Computed values

SrRh5Sb3 in No. 63 was studied in DFT (r2SCAN), where its resistivity × MFP, worst axis equals 53.2 ×10⁻¹⁶ Ω m². Within DFT (r2SCAN), ordered Hf0.75Zr0.25As in No. 156 is found to have a resistivity × MFP, worst axis of 42.1 ×10⁻¹⁶ Ω m². Within DFT (r2SCAN), Mg2NiAu in P4/mmm is found to have a resistivity × MFP, worst axis of 9.61 ×10⁻¹⁶ Ω m². ScHfPt in No. 62 was studied in DFT (r2SCAN), where its resistivity × MFP, worst axis equals 34.3 ×10⁻¹⁶ Ω m². Within DFT (r2SCAN), Ag5Au in No. 123 is found to have a resistivity × MFP, worst axis of 10.5 ×10⁻¹⁶ Ω m². TbNiGe3 in Cmmm was studied in DFT (r2SCAN), where its resistivity × MFP, worst axis equals 53.9 ×10⁻¹⁶ Ω m². Y6RhZn in No. 139 was studied in DFT (r2SCAN), where its resistivity × MFP, worst axis equals 32.6 ×10⁻¹⁶ Ω m². Within DFT (r2SCAN), Zr4In2CO in No. 164 is found to have a resistivity × MFP, worst axis of 46.1 ×10⁻¹⁶ Ω m².